1. IrCo3Ni2 (space group P3m1): r²SCAN magnetization M 1.3 μ_B/atom
2. Ge₂LaNiRu (space group I4̄m2): r2SCAN+rVV10 D(E) averaged from about 0.2 eV below to about 0.2 eV above E_F 0.509 states/eV per atom
3. RuV₁₅ (space group Pm3̄m), Cr-for-vanadium substitution (site 4 of 4), sublattice concentration 1/30: r²SCAN D(E) averaged from about 0.4 eV below to about 0.4 eV above E_F 1.368 states/eV per atom
4. InNaP (space group C2/m), neutral Na monovacancy, supercell of 36 atoms: r²SCAN mean outward displacement of first-shell atoms from the defect site 0.092 Å, maximum host-atom displacement 0.167 Å
5. Zn3Hg5Se4Te4 (space group Cm): r²SCAN enthalpy of mixing ΔH_mix from the P3m1 end members Zn₂SeTe and Hg₂SeTe 15.10 meV/atom
6. BaAgAuF12 (space group Pmm2): mBEEF electron band mass 1.81 m₀
7. Hf₂Si₃Zr₄ (space group Amm2): r²SCAN volume per atom 19 Å^3/atom
8. C₂Hf₃MoSi₂ (space group P3m1): r2SCAN+D3(BJ)+SOC D(E) averaged from about 0.4 eV below to about 0.4 eV above E_F 0.287 states/eV per atom